Crystal & Space group & Case & Theory & Remark & Seebeck coefficient at 600 K and a carrier concentration of 1e+18 cm⁻³ [μV K⁻¹] & Seebeck coefficient at 600 K and a carrier concentration of 1e+19 cm⁻³ [μV K⁻¹] & Seebeck coefficient at 600 K and a carrier concentration of 1e+20 cm⁻³ [μV K⁻¹] & Seebeck coefficient at 600 K and a carrier concentration of 1e+21 cm⁻³ [μV K⁻¹] \\
\hline
AuRbF6 & R-3, rhombohedral & hole carriers & r2SCAN+SOC & The holes are so heavy that they may hop rather than move in bands, which the calculation assumes & 851 & 652 & 454 & 251 \\
Sc2VO8As & I-4m2, tetragonal & hole carriers & HSE06+SOC & - & 772 & 574 & 378 & 197 \\